1. Hg$_{6}$Se$_{5}$Te (#156): DFT-PBE atomic volume 32 A^3/atom